First-principles data

With r2SCAN+rVV10, we obtain for a surface In atom (bonded to 5 O, and to Cl of the adsorbate; 1.1 Å below the adsorbate-free surface's top heavy atom; one of 3 alike) beside reacted ZrCl4 (split into Cl3Zr (on In and O) and Cl (on In)) on In2O3(111) (bixbyite, clean surface) (adsorbate coverage of 0.56 per nm²) (remark: other products may be lower) a length of the shortest indium–oxygen bond of 2.09 Å, a longest In–O bond length of 2.27 Å and an interatomic distance of the In-Cl bond (substrate to adsorbate) of 2.60 Å.